Simulation summary

According to HSE06+SOC, Ga_Si at the a-Ti0.50(Si,Ge)0.50/Si0.5Ge0.5 interface (wide sample 6, layer 2, site 3, nearest neighbors: 2 Ge, 2 Si) has a bulk-to-site segregation energy of -0.44 eV and a change in electron Schottky barrier height of 0.207 eV.

At the r2SCAN (VASP, relaxed, force limit: 0.025) level, the C dopant in a void of the amorphous Ti0.33Si0.67 contact layer on Si (sample 4, site 1, no neighboring atoms) shows a bulk-to-site segregation energy of 0.87 eV, a change in electron Schottky barrier height of -0.097 eV and a volume expansion caused by the dopant of -4.26 Å³.

According to r2SCAN (VASP, unrelaxed, k points: 4, spin orbit: False), the Si/amorphous Co0.50Si0.50 interface (sample 1) with In in place of Si at site 2 of layer 1 (neighboring atoms: 3 Co and 4 Si) has a bulk-to-site segregation energy of -0.27 eV and a change in electron Schottky barrier height of 0.02 eV.

At the r2SCAN (our DFT code, on VASP's structure) level, In substituting for Si in atomic plane 2 of the interface between amorphous Ti0.33(Si,Ge)0.67 and Si0.5Ge0.5 (site 1, coordinated by 1 Ge and 3 Si, sample 4) shows a bulk-to-site segregation energy of -0.98 eV and a change in electron Schottky barrier height of 0.226 eV.

At the r2SCAN (VASP, relaxed, force limit: 0.01) level, the Ga-doped a-Ti0.50Si0.50/Si contact (sample 3, dopant on Si site 1 in the film, coordination 4 Ti + 3 Si) shows a bulk-to-site segregation energy of -0.86 eV, a change in electron Schottky barrier height of 0.025 eV and a volume expansion caused by the dopant of 2.24 Å³.

At the HSE06 (VASP, unrelaxed, k points: 2) level, P substituting for Si in atomic plane 1 of the interface between amorphous Ti0.33(Si,Ge)0.67 and Si0.5Ge0.5 (site 1, coordinated by 2 Ge and 2 Si, sample 2) shows a bulk-to-site segregation energy of -0.99 eV and a change in electron Schottky barrier height of -0.334 eV.

At the HSE06+SOC level, the S-doped a-Ti0.50Si0.50/Si contact (sample 1, dopant on Si site 2 in the film, coordination 5 Ti + 3 Si) shows a bulk-to-site segregation energy of -1.88 eV and a change in electron Schottky barrier height of 0.053 eV.

According to HSE06 (our DFT code, unrelaxed, k points: 2), the Si/amorphous Co0.50Si0.50 interface (sample 2) with P in place of Si at site 1 of layer 1 (neighboring atoms: 1 Co and 3 Si) has a bulk-to-site segregation energy of -0.9 eV and a change in electron Schottky barrier height of -0.400 eV.

According to HSE06+SOC, Se for Si in plane 1 (site 3, with 2 Ti, 2 Ge and 1 Si as neighbours) at a contact of amorphous Ti0.50(Si,Ge)0.50 on Si0.5Ge0.5, wide sample 3 has a bulk-to-site segregation energy of -2.47 eV and a change in electron Schottky barrier height of 0.006 eV.

At the r2SCAN (VASP, relaxed, k points: 3) level, P for Si in plane 1 (site 6, with 4 Ti and 3 Si as neighbours) at a contact of amorphous Ti0.50Si0.50 on Si, wide sample 4 shows a bulk-to-site segregation energy of -0.84 eV, a change in electron Schottky barrier height of -0.008 eV and a volume expansion caused by the dopant of 1.39 Å³.

According to HSE06+SOC, In for Si in plane 1 (site 1, with 3 Ti and 3 Si as neighbours) at a contact of amorphous Ti0.50Si0.50 on Si, sample 11 has a bulk-to-site segregation energy of -1.65 eV and a change in electron Schottky barrier height of 0.05 eV.

According to r2SCAN (VASP, unrelaxed, cells: 2), B for Si in plane 4 (site 1, with 4 Si as neighbours) at a contact of amorphous Ti0.50Si0.50 on Si, wide sample 1 has a bulk-to-site segregation energy of -0.78 eV and a change in electron Schottky barrier height of 0.297 eV.

According to HSE06+SOC, wide sample 4 of the Si/amorphous Ti0.50Si0.50 junction with Si replaced by Sb at site 22 of the film (coordination shell of 8 Ti and 2 Si) has a bulk-to-site segregation energy of -0.18 eV and a change in electron Schottky barrier height of 0.002 eV.

At the HSE06+SOC level, B for Si in plane 1 (site 1, with 1 Ti, 1 Ge and 3 Si as neighbours) at a contact of amorphous Ti0.50(Si,Ge)0.50 on Si0.5Ge0.5, wide sample 9 shows a bulk-to-site segregation energy of -0.52 eV and a change in electron Schottky barrier height of 0.036 eV.

At the HSE06+SOC level, the Se-doped a-Ti0.50Si0.50/Si contact (sample 13, dopant on Si site 1 in the film, coordination 3 Ti + 3 Si) shows a bulk-to-site segregation energy of -2.55 eV and a change in electron Schottky barrier height of -0.074 eV.

According to HSE06 (VASP, unrelaxed, k points: 2), the Si/amorphous Co0.50Si0.50 interface (sample 1) with B in place of Si at site 1 of layer 1 (neighboring atoms: 3 Co and 2 Si) has a bulk-to-site segregation energy of -0.68 eV and a change in electron Schottky barrier height of -0.02 eV.

According to r2SCAN (VASP, relaxed, k points: 4), interstitial As in the amorphous film of an a-Ti0.50(Si,Ge)0.50/Si0.5Ge0.5 contact (site 3, 3 Ti, 2 Ge and 2 Si neighbors, sample 17) has a bulk-to-site segregation energy of -0.73 eV, a change in electron Schottky barrier height of 0.120 eV and a volume expansion caused by the dopant of 14.0 Å³.

According to r2SCAN (VASP, unrelaxed, k points: 8), As for Si in plane 5 (site 1, with 4 Si as neighbours) at a contact of amorphous Ti0.50Si0.50 on Si, sample 11 has a bulk-to-site segregation energy of -0.24 eV and a change in electron Schottky barrier height of -0.539 eV.

According to HSE06 (VASP, unrelaxed, k points: 2), Al_Ge on the film side of the a-Ti0.50(Si,Ge)0.50/Si0.5Ge0.5 interface (site 13, coordinated by 8 Ti and 1 Si, sample 3) has a bulk-to-site segregation energy of -0.12 eV and a change in electron Schottky barrier height of 0.003 eV.

At the r2SCAN (our DFT code, on VASP's structure) level, Sn in a void on the film side of the a-Ti0.50Si0.50/Si interface (sample 1, site 1, coordinated by 1 Ti and 8 Si) shows a bulk-to-site segregation energy of 0.02 eV and a change in electron Schottky barrier height of -0.004 eV.

According to HSE06+SOC, S in a void of the film (site 3, with 3 Ti, 1 Ge and 3 Si as neighbours) at a contact of amorphous Ti0.50(Si,Ge)0.50 on Si0.5Ge0.5, sample 10 has a bulk-to-site segregation energy of -2.71 eV and a change in electron Schottky barrier height of -0.03 eV.

At the HSE06+SOC level, silicon contacted by amorphous Ti0.33Si0.67 (sample 2) with Al in place of Si at site 4 of plane 4 (4 neighboring Si atoms) shows a bulk-to-site segregation energy of -0.6 eV and a change in electron Schottky barrier height of 0.820 eV.

According to HSE06+SOC, P substituting for Si in atomic plane 2 of the interface between amorphous Ni0.50(Si,Ge)0.50 and Si0.5Ge0.5 (site 1, coordinated by 3 Ge and 1 Si, sample 4) has a bulk-to-site segregation energy of -1.21 eV and a change in electron Schottky barrier height of -0.358 eV.

At the HSE06+SOC level, substitutional C on Ge site 3 (5 Ti, 1 Ge and 1 Si neighbors) in the amorphous Ti0.50(Si,Ge)0.50 contact film on Si0.5Ge0.5 (sample 13) shows a bulk-to-site segregation energy of -1.49 eV and a change in electron Schottky barrier height of -0.245 eV.